compound & system & method & kinetic energy of the Cu along the normal (at 13.95 fs) [eV] & kinetic energy of the Cu along the normal (at 24.95 fs) [eV] & kinetic energy of the Cu along the normal (at 38.15 fs) [eV] & kinetic energy of the Cu along the normal (at 53.55 fs) [eV] & kinetic energy of the Cu along the normal (at 71.15 fs) [eV] & kinetic energy of the Cu along the normal (at 93.15 fs) [eV] \\
\hline
(111) surface of copper, initially bare, with 18.2 hydrogen atoms added per square nanometer & recoil ejection of Cu from the surface, Cu kicked along the outward surface normal with 5.688 eV, bonded by 9 Cu-Cu and 3 Cu-H bonds, 0.85 Å beneath the topmost atom, 0.66 nm² supercell, T = 0 K, single trajectory & r2SCAN molecular dynamics & 5.31 & 4.97 & 4.31 & 3.31 & 2.13 & 1.13 \\